crystal	symmetry	system	theory	remark	largest atomic magnetic moment [μB]	lowest atomic magnetic moment (negative if opposed to the largest) [μB]	net sum of the atomic magnetic moments (per 8-atom cell) [μB]
hexagonal titanium	P6₃/mmc	free-standing 1.86 nm thick (0001) film, 8 atomic layers	PBEsol on rescaled r2SCAN geometries	functionals differ widely on its moments	0.14	-0.02	0.26